DFT results

* La₃₁Bi [Pm3̄m, No. 221], compare: elements: DFT-LDA DFT-LDA atomic volume 31.69 A^3/atom, E_form calculated within the LDA -0.061 eV atom⁻¹
* Zr₃SiO₈ [I4̄2m, No. 121], compare: elements: DFT-LDA DFT-LDA atomic volume 10.36 A^3/atom, E_form calculated within the LDA -3.639 eV atom⁻¹
* Sr₃Ca₂Bi₃ [P6₃/mcm, No. 193], compare: mixture: DFT-LDA DFT-LDA atomic volume 33.19 A^3/atom, E_form calculated within the LDA -0.956 eV atom⁻¹, highest LDA on-site magnetic moment 0.03 Bohr magnetons
* SbTeSe4 [P2/m], compare: mixture: DFT-LDA DFT-LDA atomic volume 25.20 A^3/atom, E_form calculated within the LDA -0.079 eV atom⁻¹